{"compound": "Ga2O3", "space_group": "I4/m, tetragonal", "method": "r²SCAN", "high-frequency dielectric constant ε_∞ (r2SCAN)": 3.05, "measured": "Ga2O3 (C2/m): electronic permittivity = 3.7 (square of refractive index)"}
{"compound": "Cs2Ba3Bi4", "space_group": "P21/c, monoclinic", "method": "r²SCAN", "high-frequency dielectric constant ε_∞ (r2SCAN)": 9.34}
{"compound": "orthorhombic NbO(PO4)", "space_group": "Pnma, orthorhombic", "method": "r²SCAN", "high-frequency dielectric constant ε_∞ (r2SCAN)": 3.84}
{"compound": "NaScGeS4", "space_group": "Pnma", "method": "r²SCAN", "high-frequency dielectric constant ε_∞ (r2SCAN)": 5.69}